DFT results

rev-vdW-DF2 gives a Sb_Se center (site 2 of 3) in trigonal TaMoSe3Te (P3m1, trigonal) (3.7% Sb) (remark: doubtful: the cells may differ in a second way, such as a distortion that only some of them made, so their differences needn't come from the stated change) a density of states within about 0.4 eV of the Fermi level of 0.381 states/eV per atom.
AM05 gives tetragonal BaMg2Zn2Si3 (P-4m2, tetragonal) a density of states within about 0.4 eV of the Fermi level of 0.174 states/eV per atom.
GFN1-xTB (tight binding) gives NbW3Se8 (Pm) (remark: doubtful: it relaxed to a cell whose proportions differ from the given one's by over 8%) a density of states within about 0.4 eV of the Fermi level of 0.397 states/eV per atom.
r²SCAN+SOC gives a Ge_Sb center in breithauptite (NiSb) (P63/mmc, hexagonal) (1 in 16) a density of states within about 0.4 eV of the Fermi level of 0.475 states/eV per atom.
LDA predicts that tetragonal SrPd2Ge2 (I4/mmm, tetragonal) has a density of states within about 0.4 eV of the Fermi level of 0.538 states/eV per atom.
r2SCAN predicts that trigonal ScHf2Zr2AlN2 (P3m1, trigonal) has a density of states within about 0.4 eV of the Fermi level of 0.591 states/eV per atom.
PBEsol gives a neutral V_Zr center in tetragonal HfZrCN (P4/mmm, tetragonal) (32-atom cell) a density of states within about 0.4 eV of the Fermi level of 0.232 states/eV per atom.
PBEsol predicts that a Ge_Bi center in maldonite (Au2Bi) (1 in 8) (remark: doubtful) has a density of states within about 0.4 eV of the Fermi level of 0.236 states/eV per atom.
revPBE gives a neutral N vacancy (site 1 of 5) in Al6N5P (P3m1) (36-atom cell) a density of states within about 0.4 eV of the Fermi level of 0.180 states/eV per atom.
r²SCAN+rVV10 gives a neutral v_Co center in cubic VCo2Al (Fm-3m, cubic) (32-atom cell) a density of states within about 0.4 eV of the Fermi level of 0.432 states/eV per atom, a net spin moment of the cell of 12.99 μB and a largest spin moment on one atom of 1.220 μB.
r2SCAN predicts that a neutral V_Sn center (site 1 of 3) in monoclinic ordered Sn0.25Si0.25Ge0.5 (Pm, monoclinic) (24-atom cell) has a density of states within about 0.4 eV of the Fermi level of 0.204 states/eV per atom.
LDA predicts that WGe2 (I4/mmm) has a density of states within about 0.4 eV of the Fermi level of 0.271 states/eV per atom.